Calculated properties

VCu$_{3}$TeS$_{3}$ [R3m, no. 160] was studied in r2SCAN, where its G equals 27 GPa and its Young's modulus equals 68 GPa.
Within r2SCAN, HfAl4C4 [P-3m1] is found to have a ρ$_{calc}$ of 5.30 g/cm3, an energy above the convex hull of competing phases of 12 meV per atom, an E$_{coh}$ of 6.11 eV atom⁻¹ and an electronic density of states at the Fermi level N(E$_{F}$) of 0.13 per eV per atom.
PrPdHg5 [P4/mmm, no. 123] was studied in r2SCAN, where its G equals 17 GPa and its Young's modulus equals 48 GPa.
Within r2SCAN, Ag$_{2}$SrSi$_{2}$ [I4/mmm, no. 139] is found to have an incompressibility of 78 GPa.
Within the study of a defect (r²SCAN, against HSE06's band edges), interstitial Al ($\mathrm{Al_{i}}$) in hexagonal magnesium boron nitride is found to have an E$_{form}$ (mid-gap Fermi level, growth conditions favoring the defect) of 1.96 eV and an energy to form the interstitial from its elemental reservoir at a mid-gap Fermi level of 1.00 eV.
Within HSEsol, Ga$_{16}$CdMg$_{7}$Te$_{16}$Se$_{16}$ [C2, no. 5] is found to have a calculated VBM–CBM gap of 2.3 eV.
Within r²SCAN+U ΔSCF, scaled to measurement, stillwellite-type strontium borophosphate is found to have an estimated position of the lowest-energy 4f–5d absorption of trivalent cerium of 4.51 eV.
Experimentally, CaO (Fm-3m) has a formation enthalpy of -634.9 kJ/mol (cubic, 298 K). Within HSE06, rock-salt CaO [Fm-3m] is found to have an E$_{form}$ of -3.0 eV atom⁻¹.
Within r2SCAN, WYN$_{2}$ [P-1, no. 2] is found to have an incompressibility of 236 GPa.
Within r2SCAN, AlRhNi [P-3m1, no. 164] is found to have a ρ$_{calc}$ of 8.38 g/cm3, an energy above the convex hull of competing phases of 122 meV per atom, an E$_{coh}$ of 5.21 eV atom⁻¹ and an electronic density of states at the Fermi level N(E$_{F}$) of 0.34 per eV per atom.
Fe6ZnInN2 [Fm-3m] was studied in r²SCAN+rVV10, where its G equals 83 GPa and its Young's modulus equals 216 GPa.
Within r2SCAN, a (1 0 0)-oriented surface of Zn$_{3}$Ti$_{2}$ [P4/m, no. 83] is found to have a surface formation energy of 1.7 J/m².